Q: What does DFT (r2SCAN) give for the (110) surface of TiNb (I4/mmm) (4.9 Å film)?
A: The E$_{vac}$ − E$_F$ is 3.45 eV.

Q: What does rVV10 give for a (100) thin film of PtPdZn$_4$ (ca. 8 Å thick, in the ordered crystal's own setting)?
A: The E$_{vac}$ − E$_F$ is 4.12 eV.

Task: estimate the HSE12 result for the (010) surface of CrIr$_5$ (Cmmm, #65) (slab thickness = 5.7 Å).
Answer: E$_{vac}$ − E$_F$ 5.36 eV

Task: estimate the optB88-vdW result for a (110) thin film of CaMgYZn (roughly 10 angstroms thick).
Answer: E$_{vac}$ − E$_F$ 2.41 eV

Q: What does DFT (r2SCAN) give for a (100) thin film of Rh$_2$CoSe$_6$ (slab thickness of about 9 Å, indexed in the ordered cell, Se atoms nearest the surface replaced with Te)?
A: The E$_{vac}$ − E$_F$ is 4.61 eV.

Task: estimate the r²SCAN+rVV10 result for the (100) surface of CaRhNiSi$_2$ (I$\bar{4}$m2, #119) (slab thickness = 7.9 Å).
Answer: E$_{vac}$ − E$_F$ 4.14 eV

Task: estimate the DFT-PBEsol result for a (100) film of IrNi4 (about 8 Å thick ({310} on the underlying cubic axes)).
Answer: E$_{vac}$ − E$_F$ 4.98 eV

Q: What does optB88-vdW give for the (110) surface of Fe3Co2Pd (P4/mmm) (7.7 Å film)?
A: The E$_{vac}$ − E$_F$ is 4.67 eV.

Task: estimate the DFT-PBEsol result for the (001) surface of AgSn$_2$Bi (P2$_1$/m, #11) (slab thickness = 11.1 Å).
Answer: E$_{vac}$ − E$_F$ 4.11 eV

Q: What does DFT-PBEsol give for the (001) surface of Pt$_6$Cu$_5$As (Immm, #71) (slab thickness = 5.9 Å)?
A: The E$_{vac}$ − E$_F$ is 5.27 eV.

Q: What does DFT-PBEsol give for the (111) surface of Sr$_2$Ca$_6$Ir (Fm$\bar{3}$m, #225) (slab thickness = 13.0 Å)?
A: The E$_{vac}$ − E$_F$ is 2.75 eV.

Q: What does hybrid DFT (HSE06) give for the (100) surface of HfCo4As2 (P42/mnm) (10.4 Å film) (remark: doubtful)?
A: The E$_{vac}$ − E$_F$ is 4.61 eV.

Task: estimate the r²SCAN+SOC result for the (110) surface of Ir$_2$ZnAl (Fm$\bar{3}$m, #225) (slab thickness = 8.5 Å).
Answer: E$_{vac}$ − E$_F$ 4.97 eV

Task: estimate the DFT (r2SCAN) result for the (11-20) surface of Mg2Pd3Sn2 (R3m) (6.7 Å film).
Answer: E$_{vac}$ − E$_F$ 4.31 eV

Q: What does DFT-PBEsol give for the (11$\bar{2}$0) surface of UHg$_2$ (P6/mmm, #191) (slab thickness = 12.7 Å)?
A: The E$_{vac}$ − E$_F$ is 4.10 eV.

Q: What does SCAN+rVV10 give for the (100) surface of AgCuZn$_2$ (I$\bar{4}$m2, #119) (slab thickness = 7.4 Å) (remark: doubtful)?
A: The E$_{vac}$ − E$_F$ is 4.38 eV.

Q: What does hybrid DFT (HSE06) give for the (110) surface of Ir$_3$InAl$_2$ (P4/mmm, #123) (slab thickness = 10.5 Å)?
A: The E$_{vac}$ − E$_F$ is 4.93 eV.

Q: What does vdW-DF-cx give for the (110) surface of MgHfNiZn (F$\bar{4}$3m, #216) (slab thickness = 4.4 Å)?
A: The E$_{vac}$ − E$_F$ is 3.62 eV.

Q: What does BLYP give for an I$_{\mathrm{Se}}$ center (site 3 of 4) in a sheet of PtSSe (1 of 12 replaced) (remark: doubtful)?
A: The E$_{vac}$ − E$_F$ is 4.35 eV.

Q: What does WC give for the (100) surface of Ag$_5$Cu$_3$ (I4mm, #107) (slab thickness = 3.9 Å)?
A: The E$_{vac}$ − E$_F$ is 4.47 eV.

Q: What does DFT-PBEsol give for a (100) thin film of Au$_2$InSn (approximately 8 Å in thickness, {11-20}-oriented in the parent hexagonal frame, antimony in place of the outermost indium)?
A: The E$_{vac}$ − E$_F$ is 4.62 eV.

Task: estimate the DFT-PBEsol result for the (101) surface of Co$_2$PtNi$_2$Al$_5$ (P4/mmm, #123) (slab thickness = 5.5 Å).
Answer: E$_{vac}$ − E$_F$ 4.23 eV

Task: estimate the DFT-PBEsol result for the (110) surface of ordered NbW$_{0.5}$Mo$_{0.5}$ (P4/mmm, #123) (slab thickness = 4.5 Å).
Answer: E$_{vac}$ − E$_F$ 4.51 eV

Q: What does DFT (r2SCAN) give for a (110) thin film of CaMgAuIn (slab thickness of about 12 Å, indexed in the ordered cell, In atoms nearest the surface replaced with Cd)?
A: The E$_{vac}$ − E$_F$ is 3.84 eV.

Q: What does rev-vdW-DF2 give for the (100) surface of LaIrRhAs$_2$ (P4/nmm, #129) (slab thickness = 4.3 Å)?
A: The E$_{vac}$ − E$_F$ is 3.82 eV.

Task: estimate the TASK result for the (100) surface of Na$_2$PtS$_2$ (Cmc2$_1$, #36) (slab thickness = 5.3 Å).
Answer: E$_{vac}$ − E$_F$ 4.09 eV

Task: estimate the DFT-PBEsol result for the (10$\bar{1}$0) surface of Y$_3$PtPd$_2$Sn$_3$ (P$\bar{6}$2m, #189) (slab thickness = 6.4 Å).
Answer: E$_{vac}$ − E$_F$ 3.35 eV

Task: estimate the AM05 result for the (100) surface of HfRhNiZn (I$\bar{4}$m2, #119) (slab thickness = 8.1 Å).
Answer: E$_{vac}$ − E$_F$ 3.86 eV

Q: What does r²SCAN+SOC give for the (11$\bar{2}$0) surface of Au$_2$SnSb (R$\bar{3}$m, #166) (slab thickness = 8.1 Å)?
A: The E$_{vac}$ − E$_F$ is 4.60 eV.

Q: What does DFT (r2SCAN) give for the (001) surface of CoNiSi$_2$ (P2$_1$, #4) (slab thickness = 4.4 Å)?
A: The E$_{vac}$ − E$_F$ is 4.78 eV.

Task: estimate the r²SCAN+rVV10 result for the (110) surface of FeW$_3$ (Fm$\bar{3}$m, #225) (slab thickness = 8.7 Å).
Answer: E$_{vac}$ − E$_F$ 4.94 eV

Q: What does vdW-DF-C09 give for the (100) surface of CrRh (Cmmm) (8.6 Å film)?
A: The E$_{vac}$ − E$_F$ is 4.69 eV.